First-principles data

crystal & case & theory & remark & nuclear quadrupole coupling constant C_Q of ⁷¹Ga [MHz] \\
\hline
a-GaZnO (Ga:Zn = 5:1) & Ga atom (bonded to 4 O at 1.81 to 1.86 Å) (the highest in coupling of 3 such), quenched sample no. 8, free of defects & r²SCAN with semicore states & such values missed their lab check; a learned potential made the glass & 12.0 \\